Simulation summary

transition-state theory on rev-vdW-DF2//r²SCAN+rVV10 predicts that the reaction NiCp2 → Ni(C5H5)* + C5H5* (NiCp2 = bis(cyclopentadienyl)nickel) at a full inhibitor layer of aniline (bound by aniline → C6H6N* + ½ H2; 1.9 per nm²), less one molecule per cell, on bare (0001) face of ruthenium (1.57 nm² cell, gas at 10 Pa) (remark: not checked against measurements; a higher saddle may lie on the way; from a constrained structure, not a true saddle; with estimated vibrations) has a log10(net TOF / s⁻¹) at 150 °C, without competing reactions of 4.3, a log10(net TOF / s⁻¹) at 250 °C, without competing reactions of 4.2 and a log10(net TOF / s⁻¹) at 350 °C, without competing reactions of 4.2.
transition-state theory on HSE06-D3(BJ)//r²SCAN+rVV10 predicts that the reaction O-H* + ZrCl4 → O-ZrCl3* + HCl at a full inhibitor layer of (dimethylamino)trimethylsilane (bound by SiMe3(NMe2) + H* → SiC3H9* + C2H7N; 2.5 per nm²), less one molecule per cell, on amorphous HfO2 surface bearing 6.7 OH groups per nm² (1.19 nm² cell, gas at 10 Pa) (remark: not checked against measurements; one patch of a glass that a learned potential made; with estimated vibrations) has a log10(net TOF / s⁻¹) at 150 °C, without competing reactions of 3.4, a log10(net TOF / s⁻¹) at 250 °C, without competing reactions of 4.1 and a log10(net TOF / s⁻¹) at 350 °C, without competing reactions of 4.1.
transition-state theory on optB88-vdW//r²SCAN+rVV10 gives the reaction Ru(PhEt)(Et-chd) → Ru(PhEt)* + Et-chd* (Ru(PhEt)(Et-chd) = (1-ethyl-1,4-cyclohexadiene)(ethylbenzene)ruthenium) on bare (111) face of copper (1.48 nm² cell, gas at 10 Pa) (remark: r2SCAN+rVV10 missed its lab check on sticking probabilities; a by-product's leaving isn't counted; a higher saddle may lie on the way; its electronic state is in doubt; the path was followed in a higher electronic state; the product can fall back, so it assumes a further step that takes 1 s; the saddle covers only part of the step; the saddle may be that of another motion) a log10(net TOF / s⁻¹) at 150 °C, without competing reactions of 2.8, a log10(net TOF / s⁻¹) at 250 °C, without competing reactions of 2.4, a log10(net TOF / s⁻¹) at 350 °C, without competing reactions of 1.2 and a log10(net TOF / s⁻¹) at 450 °C, without competing reactions of -0.6.
transition-state theory on r²SCAN+rVV10 predicts that the reaction O-H* + Y(MeCp)3 → O-Y(MeCp)2* + MeCpH (Y(MeCp)3 = tris(methylcyclopentadienyl)yttrium) at a full inhibitor layer of (dimethylamino)trimethylsilane (bound by SiMe3(NMe2) + H* → SiC3H9* + C2H7N; 2.8 per nm²) on amorphous SiO2 surface bearing 4.1 OH groups per nm² (1.45 nm² cell, gas at 10 Pa) (remark: not checked against measurements; a product has no bond to the surface, and might desorb; a spectator ligand has slipped on or left its metal; one patch of a glass that a learned potential made; other bonds change too; the slab has a lower form; with estimated vibrations) has a log10(net TOF / s⁻¹) at 150 °C, without competing reactions of -31.7, a log10(net TOF / s⁻¹) at 250 °C, without competing reactions of -26.2 and a log10(net TOF / s⁻¹) at 350 °C, without competing reactions of -22.4.
transition-state theory on rev-vdW-DF2//r²SCAN+rVV10 gives the reaction Si(NCO)4 → Si(NCO)3* + NCO* at a full inhibitor layer of aniline (bound by aniline → C6H6N* + ½ H2; 2.6 per nm²) on bare (110) face of molybdenum (1.54 nm² cell, gas at 10 Pa) (remark: not checked against measurements; an unconfirmed saddle; the product can fall back, so it assumes a further step that takes 1 s; with estimated vibrations) a log10(net TOF / s⁻¹) at 150 °C, without competing reactions of -24.7, a log10(net TOF / s⁻¹) at 250 °C, without competing reactions of -23.8 and a log10(net TOF / s⁻¹) at 350 °C, without competing reactions of -23.1.
transition-state theory on r²SCAN+rVV10 gives the reaction Si(OH)(OtBu)3 → Si(OtBu)3* + OH* (Si(OH)(OtBu)3 = tris(tert-butoxy)(hydroxy)silane) at a full inhibitor layer of butanethiol (bound by BuSH → C4H9S* + ½ H2; 6.1 per nm²) on bare (110) face of tungsten (1.48 nm² cell, gas at 10 Pa) (remark: not checked against measurements; a surface atom is drawn up, over an unknown barrier; from a constrained structure, not a true saddle; its electronic state is in doubt; the final products' energy is unknown; with estimated vibrations) a log10(net TOF / s⁻¹) at 150 °C, without competing reactions of -117.2, a log10(net TOF / s⁻¹) at 250 °C, without competing reactions of -95.6 and a log10(net TOF / s⁻¹) at 350 °C, without competing reactions of -80.9.
transition-state theory on ωB97M-V//r²SCAN+rVV10 predicts that the reaction F* + Hf(MeCp)2Me(OMe) → OMe* + Hf(MeCp)2MeF (Hf(MeCp)2Me(OMe) = methoxo(methyl)bis(methylcyclopentadienyl)hafnium) on amorphous Al2O3 with 7.2 × 10¹⁴ F atoms/cm² (2.22 nm² cell, gas at 10 Pa) (remark: r2SCAN+rVV10 missed its lab check on sticking probabilities; a higher saddle may lie on the way; one patch of a glass that a learned potential made; the slab has a lower form) has a log10(net TOF / s⁻¹) at 150 °C, without competing reactions of -5.1, a log10(net TOF / s⁻¹) at 250 °C, without competing reactions of -0.3, a log10(net TOF / s⁻¹) at 350 °C, without competing reactions of 2.2 and a log10(net TOF / s⁻¹) at 450 °C, without competing reactions of 2.5.
transition-state theory on optB88-vdW//r²SCAN+rVV10 gives the reaction [C4H10Si]H* + Ru(EtCp)2 → [C4H10Si]Ru(EtCp)* + EtCpH (Ru(EtCp)2 = bis(ethylcyclopentadienyl)ruthenium) at a full inhibitor layer of butylsilane (bound by SiH3(nBu) → SiC4H11* + ½ H2; 5.6 per nm²) on pristine TiN(100) (1.78 nm² cell, gas at 10 Pa) (remark: not checked against measurements; from a constrained structure, not a true saddle; other bonds change too; the final products' energy is unknown; with estimated vibrations) a log10(net TOF / s⁻¹) at 150 °C, without competing reactions of -85.8, a log10(net TOF / s⁻¹) at 250 °C, without competing reactions of -69.6 and a log10(net TOF / s⁻¹) at 350 °C, without competing reactions of -58.6.
transition-state theory on optB88-vdW//r²SCAN+rVV10 predicts that the reaction CoCp(CO)2 → Co(CO)2* + C5H5* (CoCp(CO)2 = dicarbonyl(cyclopentadienyl)cobalt) at a full inhibitor layer of (dimethylamino)trimethylsilane (bound by SiMe3(NMe2) → SiC5H14N* + ½ H2; 2.0 per nm²) on bare (0001) face of cobalt (1.47 nm² cell, gas at 10 Pa) (remark: not checked against measurements; a higher saddle may lie on the way; no saddle was found; other bonds change too; the inhibitors move aside, over an unknown barrier; the product can fall back, so it assumes a further step that takes 1 s; the products lie above the transition state; with estimated vibrations) has a log10(net TOF / s⁻¹) at 150 °C, without competing reactions of -6.4, a log10(net TOF / s⁻¹) at 250 °C, without competing reactions of -5.2 and a log10(net TOF / s⁻¹) at 350 °C, without competing reactions of -5.4.
transition-state theory on r²SCAN+rVV10 gives the reaction O-H* + Mo(MeCp)(CO)2(NO) → O-Mo(CO)2(NO)* + MeCpH (Mo(MeCp)(CO)2(NO) = dicarbonyl(methylcyclopentadienyl)(nitrosyl)molybdenum) on amorphous Ta2O5 with 4.7 OH per nm² (1.27 nm² cell, gas at 10 Pa) (remark: this method missed its lab check on sticking probabilities; an upper limit; one patch of a glass that a learned potential made; the slab has a lower form) a log10(net TOF / s⁻¹) at 150 °C, without competing reactions of -0.9, a log10(net TOF / s⁻¹) at 250 °C, without competing reactions of -1.0, a log10(net TOF / s⁻¹) at 350 °C, without competing reactions of -1.1 and a log10(net TOF / s⁻¹) at 450 °C, without competing reactions of -1.2.
transition-state theory on optB88-vdW//r²SCAN+rVV10 gives the reaction MoCl5 → MoCl4* + Cl* at a full inhibitor layer of butylphosphonic acid (bound by BuPO3H2 → PC4H10O3* + ½ H2; 4.8 per nm²) on bare (111) face of platinum (1.67 nm² cell, gas at 10 Pa) (remark: not checked against measurements; from a constrained structure, not a true saddle; the final products' energy is unknown; the inhibitors move aside, over an unknown barrier; the top may be a constrained point on the way into the layer; with estimated vibrations) a log10(net TOF / s⁻¹) at 250 °C, without competing reactions of -16.7, a log10(net TOF / s⁻¹) at 400 °C, without competing reactions of -13.2 and a log10(net TOF / s⁻¹) at 550 °C, without competing reactions of -10.9.
transition-state theory on optB88-vdW//r²SCAN+rVV10 predicts that the reaction Ru(EtCp)(NC4H4) → C11H12NRu* + H* (by C-H scission; Ru(EtCp)(NC4H4) = (ethylcyclopentadienyl)(pyrrolyl)ruthenium) on amorphous MoO3 slab with a surface OH density of 4.1 per nm², modeling the native oxide on molybdenum (1.46 nm² cell, gas at 10 Pa) (remark: r2SCAN+rVV10 missed its lab check on sticking probabilities; an upper limit; from a constrained structure, not a true saddle; its electronic state is in doubt; one patch of a glass that a learned potential made; with estimated vibrations) has a log10(net TOF / s⁻¹) at 150 °C, without competing reactions of -17.6, a log10(net TOF / s⁻¹) at 250 °C, without competing reactions of -12.2, a log10(net TOF / s⁻¹) at 350 °C, without competing reactions of -10.3 and a log10(net TOF / s⁻¹) at 450 °C, without competing reactions of -9.2.